DFT results

We ran DD-r2SCAN on a palladium substitutional on indium in bixbyite diindium trioxide in Ia-3 (on the In site with 6 O neighbours at a mean 2.18 Å, net spin 0 μB at charge +1 and 1 μB at charge 0) (remark: such barriers missed their lab check, and real ones can be far lower) and found that its classical capture barrier from the configuration-coordinate curves (electron capture at charge +1) is 0.02 eV and its Marcus capture barrier (electron capture at charge +1) is 0.02 eV.

We ran DFT-HSE06 on a pair made of a carbon substitutional on oxygen and a vacancy on the oxygen sublattice in baddeleyite-type hafnium(IV) oxide (on the O site with 4 Hf neighbours at a mean 2.20 Å and the O site with 3 Hf neighbours at a mean 2.08 Å, net spin 1 μB at charge +1 and 0 μB at charge 0) (remark: one charge is never the lowest (negative U); such barriers missed their lab check, and real ones can be far lower) and found that its classical capture barrier from the configuration-coordinate curves (electron capture at charge +1) is 1.35 eV and its Marcus capture barrier (electron capture at charge +1) is 1.37 eV.

We ran DFT-r2SCAN on near-interfacial F_i defect in an a-HfO2/a-InGaZn4O7 stack (0.4 Å into the amorphous InGaZn4O7 from interface 2, bonded to 2 Hf at charge +1, bonded to 1 Hf at charge -1) (remark: one site in one model; the glass itself may hold the carrier; includes a wider rearrangement of the stack; involves a charge at which the stack's own anions bond to each other; the defect moves or rebonds away from this site; its depth differs with its charge; the same calculation in HSE06 missed its lab check) and found that its transition level above valence band of amorphous InGaZn4O7 (+1/-1) is 0.78 eV.

When rutile TiO2 with 1 P for Ti and 1 N for O in 16 formula units (lowest arrangement found, stress-free, space group Cm, the ideal rutile cell's axes a ≤ b) is calculated with PBEsol on r2SCAN+rVV10 geometries (remark: this method missed its lab check; the rutile cell is partly reconstructed; the rutile cell can't hold a distortion that may lower it), the optical permittivity along a is 6.59, the optical permittivity along b is 6.54 and the optical permittivity along c is 7.85.

We ran PBEsol ΔSCF on HSE06 geometries on an N atom (bonded to 2 Si at 1.72 to 1.76 Å and 1 Ga at 1.97 Å; 0.0 Å from the defect's centre; 1.3 Å into the amorphous Si3N4 from the interface at the metal face (0001) of Al0.25Ga0.75N) at an N dangling bond (backed by two Si and one Ga) (charge +1; 1.3 Å into the amorphous Si3N4 from the interface at the metal face (0001) of Al0.25Ga0.75N) in a stack of Si3N4/Al0.25Ga0.75N (polar faces) (remark: atoms' shifts narrowly missed their lab check; one small model of the interface; includes a wider rearrangement of the stack; includes this model's interface dipole) and found that its core-level N 1s binding-energy shift (relative to the mean line inside the Al0.25Ga0.75N without the defect) is 0.31 eV, its initial-state part of the N 1s shift (relative to the mean line inside the Al0.25Ga0.75N without the defect) is 0.06 eV and its final-state (screening) part of the N 1s shift (relative to the mean line inside the Al0.25Ga0.75N without the defect) is 0.25 eV.

We ran LAK on r2SCAN geometries on a Zn atom (bonded to 4 O; 3.53 Å from the defect) at two interstitial H from a split H2 (charge 0; as one H on metal and a hydroxyl; the metals nearest to either H are Zn at 1.6 Å, Zn at 2.4 Å, Zn at 2.4 Å, Zn at 2.5 Å and In at 2.6 Å) in amorphous In-Zn oxide (In:Zn = 1:2) (remark: such values missed their lab check; a learned potential made the glass) and found that its quadrupole coupling C_Q of ⁶⁷Zn is -26.8 MHz.

We ran rev-vdW-DF2 on the reaction SiH3N(CH3)2* → SiH2N(CH3)2* + H* on Ru/Si-terminated CsCl-type RuSi(110) precovered with 7.2 Cl per nm² (0.97 nm² cell) (remark: this method missed its lab check on clean surfaces' barriers; the surface itself rearranges; the layer rearranges into a higher form than its reference, and a lower one may exist; the barrier may be too high, as the path starts above the reactants' lowest state) and found that its activation barrier from the adsorbed reactant is 0.55 eV.

We ran DFT-HSE06 on Si on Ga's site next to a vacancy of Ga in zinc-blende GaAs in F-43m (charge -1, spin 1/2, about C1 symmetry, nucleus: As with 4 Ga at 2.45 to 2.48 Å, 4.08 Å from the atom with the most spin) and found that its net spin on the atom (in its Voronoi cell) is 0.042 electrons, its net s spin on the atom (in its PAW sphere) is 0.001 electrons and its net p spin on the atom (in its PAW sphere) is 0.025 electrons.